crystal & case & theory & remark & s contribution to the local spin moment in the PAW sphere [electrons] & n$_p$↑ − n$_p$↓ within the atomic PAW sphere [electrons] & d contribution to the atomic spin moment inside the PAW sphere [electrons] \\
\hline
amorphous InGaZnO4 of low density (5.53 g/cm³) & In atom (neighbours O at 2.08, 2.12, 2.15, 2.15, 2.30 and 2.40 Å; nearest metal In at 3.16 Å; 4.42 Å from the defect) at an O vacancy (charge +1; the missing O was bonded to 2 Ga and 3 Zn; nearest metals Ga at 1.6 Å, Zn at 2.3 Å, Zn at 2.4 Å, Ga at 2.4 Å and Zn at 2.4 Å) & r2SCAN & a learned potential made the glass; this form is never the stable one in HSE06 & 0.003 & 0.002 & 0.001 \\